First-principles data

Formula	System	Theory	Remark	E(+1/-1) − EV, with EV of Si [eV]
interstitial H near the interface of HfSiO4 on Si(001)	7.9 Å into the Si from interface 2, the lower (001) face of Si against HfSiO4, bonded to 2 Si at charge +1, bonded to 1 Si at charge -1	r2SCAN	one site in one model; the same calculation in HSE06 missed its lab check	0.56